Hf6PdGe2 in P-62m by r2SCAN -> quadrupole coupling size (Ge) 20.2 MHz, highest NQR line (Ge) 3.37 MHz
Al<sub>9</sub>MgNi in P6<sub>3</sub>/mmc, no. 194 by r2SCAN -> quadrupole coupling size (Ni) 2.70 MHz, highest NQR line (Ni) 1.35 MHz
CoF<sub>8</sub>GaLi<sub>2</sub> in Cmmm, no. 65 by r2SCAN+U -> quadrupole coupling size (Co) 135 MHz, highest NQR line (Co) 28.8 MHz, field gradient Vzz (Ga) -7.37 ×10²¹ V/m², field gradient's asymmetry (Ga) 0.65, quadrupole coupling size (Ga) 30.5 MHz, highest NQR line (Ga) 16.3 MHz
CaGa<sub>4</sub>LaNi<sub>2</sub> in Amm2, no. 38 by r2SCAN -> quadrupole coupling size (La) 61.3 MHz, highest NQR line (La) 12.2 MHz
tetragonal cesium perrhenate in I4<sub>1</sub>/amd, no. 141 by r2SCAN -> quadrupole coupling size (Re) 86.2 MHz, highest NQR line (Re) 25.9 MHz, field gradient Vzz (O) 2.28 ×10²¹ V/m², field gradient's asymmetry (O) 0.03, quadrupole coupling size (O) 1.41 MHz, highest NQR line (O) 0.423 MHz
NbOCl2 in C2/m by r2SCAN+rVV10 -> quadrupole coupling size (O) 1.22 MHz, highest NQR line (O) 0.364 MHz
CoGa<sub>2</sub>Y<sub>5</sub> in Pbam, no. 55 by r2SCAN -> quadrupole coupling size (Ga) 32.3 MHz, highest NQR line (Ga) 16.1 MHz
In<sub>3</sub>PdPtTi<sub>3</sub> in P-6, no. 174 by r2SCAN -> quadrupole coupling size (Pd) 13.4 MHz, highest NQR line (Pd) 4.00 MHz, field gradient Vzz (In) -10.0 ×10²¹ V/m², field gradient's asymmetry (In) 0.03, quadrupole coupling size (In) 187 MHz, highest NQR line (In) 31.2 MHz